First-principles data

Within r2SCAN+rVV10, a shorted MIM capacitor with a wurtzite AlN(0001) layer and LaNiO3(001) electrodes (NiO2 termination) (8 cation planes thick, cubic perovskite LaNiO3 strained to fit the film, single domain, planes counted from the interface that the polarization points away from) (remark: not checked against measurements; an electrode reconstructed; an interface reacted) is found to have a layer-resolved density of states at E_F for cation layer 7 of 0.0013 per eV per cation and a layer-resolved density of states at E_F for cation layer 8 of 0.0021 per eV per cation.

Within optB88-vdW//r2SCAN+rVV10, the reaction [C2H2N3]* + HfCp(NMe2)3 → NMe2* + [C2H2N3]Hf(C5H5)(NMe2)2 (HfCp(NMe2)3 = (cyclopentadienyl)tris(dimethylamido)hafnium) at a full inhibitor layer of 1,2,4-triazole (bound by triazole + OH* → C2H2N3* + H2O; 3.4 per nm²), less one molecule per cell, on a-SiO2 (4.1 OH/nm²) (supercell area of 1.45 nm²) (remark: not checked against measurements; a higher saddle may lie on the way; an unconfirmed saddle; one patch of a glass that a learned potential made; the slab has a lower form) is found to have an apparent activation energy relative to the separated reactants of -0.55 eV and an E_TS − E_IS, with the adsorbed state as initial state (IS) of 0.63 eV.

Within ωB97M-V//ωB97X-D3(BJ), gaseous Rh(MeCp)(CO) (name: carbonyl(methylcyclopentadienyl)rhodium) (remark: not checked against measurements; a ground state's spin is unsure) is found to have a first vertical ionization energy of 6.83 eV, an adiabatic ionization energy (AIE) of 6.59 eV, a vertical electron affinity (VEA) of 0.99 eV and an electron affinity E(optimized neutral) − E(optimized anion) of 1.36 eV.

the fcc Cu(111) – a-Ta2N – fcc Cu(111) junction, a-Ta2N melt-quenched and about 10 Å thick (lowest-energy pick from 3 small samples, bottom up, close-packed rows parallel, leads twinned with respect to each other) was studied in r2SCAN (remark: a learned potential made the glass), where its net sheet charge density of the lower Cu (Bader partitioning) equals -3.4 e/nm², its Ta2N net Bader charge per unit interface area equals 6.7 e/nm² and its Bader charge per area on the upper Cu (positive = electron loss) equals -3.3 e/nm².

Within transition-state theory on r2SCAN+rVV10, the reaction MoCl5 → MoCl4* + Cl* at a full inhibitor layer of ethanol (bound by EtOH + OH* → C2H5O* + H2O; 4.7 per nm²) on amorphous Ta2O5 with 4.7 OH per nm² (1.27 nm² cell, gas at 10 Pa) (remark: not checked against measurements; an unconfirmed saddle; one patch of a glass that a learned potential made; the slab has a lower form; with estimated vibrations) is found to have a log₁₀ of the Arrhenius prefactor for the surface reaction starting from the adsorbed state, in s⁻¹, at 400 °C of 12.8 and a log k (base 10, k in s⁻¹) for the surface reaction from the adsorbed state at 400 °C of 10.9.

a 3-atom Pd cluster on bare α-Al2O3(0001) (lowest form found, unreacted with the surface) was studied in r2SCAN+rVV10 (remark: this method missed its lab check; the flat form isn't level), where its average adatom–adatom binding energy per atom of the cluster, isolated-adatom reference (positive = attractive) equals 0.69 eV, its energy cost of splitting off one atom as an isolated adatom equals 1.37 eV and its cluster binding energy per atom with respect to atoms in vacuum (> 0 if bound) equals 2.53 eV.

Within ωB97M-V//ωB97X-D3(BJ), the gas-phase dissociative electron attachment e⁻ + Ta(allyl)Cl4 → Ta(allyl)Cl3⁻ + Cl (remark: not checked against measurements) is found to have a thermochemical threshold at 0 K of 1.05 eV.

A C atom (bonded to H, 2 C and Y; C-C 1.41 to 1.42 Å, C-Y 2.65 Å; one of 6 alike) of gaseous tris(methylcyclopentadienyl)yttrium (Y(MeCp)3) (molecule in isolation) was studied in HSE06 ΔSCF on r2SCAN+rVV10 geometries (remark: its lab check passed, but lacked some of these elements), where its carbon 1s ionisation energy referred to the vacuum level and calibrated against one measured line equals 289.48 eV and its C 1s XPS peak shift in binding energy, referenced to C with 4 bonded H neighbours in CH4 vapour equals -1.36 eV.

Within r2SCAN on r2SCAN+rVV10 geometries, the reaction Si-CH3 + HCl → Si-Cl + CH4 of one molecule with one Si-CH3 bond in organosilica glass (SiCOH) with equimolar CH3 and Si (model composition Si22C22O33H66) (at one 1.84 Å Si–C linkage selected for a low-energy saddle point, target Si bonded to 3 O and 1 C, leaving C to 3 H and 1 Si, with Si–C–X angles of 111°, 111° and 112°) (remark: barely checked against measurements; the glass is a bond-switching model; probably about 0.2 eV too low, to judge by coupled cluster on molecules) is found to have an E_TS (vs. free gas + empty glass) of 1.43 eV and an E_TS − E(lowest state of the molecule beside the bond) of 1.71 eV.

Within rev-vdW-DF2, the decomposition of surface-bound CHCO to surface-bound CHC and oxygen adatom on Ru(10-11) (remark: not checked against measurements) is found to have a reaction energy relative to isolated adsorbed species, without coadsorbate interactions of -0.94 eV.

The H_i-O_i defect pair in cubic aluminum in #225 (supercell: 108 sites, separation: 2.22 Å, shared host neighbors: 2, Al neighbors: 4 for H, 4 for O) was studied in RPBE on rescaled r2SCAN geometries (remark: not checked against measurements; takes r2SCAN's k-mesh correction, which is too large for this functional), where its pair binding energy (positive when binding is favorable) equals 0.108 eV.

An O atom (bonded to 1 In and 3 Zn; 3.51 Å from the defect) at an O vacancy holding one H (charge -1; as H on metal; the missing O was bonded to 1 Ga and 3 Zn; nearest metals Zn at 2.0 Å, Ga at 2.0 Å, In at 2.1 Å, Zn at 2.8 Å and Ga at 2.9 Å) in amorphous phase of InGaZnO4 (3 K/ps quench) was studied in HSE06 on r2SCAN geometries (remark: such values missed their lab check; a learned potential made the glass; metals trap two of the electrons, and in HSE06 such forms are almost never as stable as charge +1), where its ¹⁷O quadrupole coupling C_Q (eQV_zz/h) equals 4.13 MHz.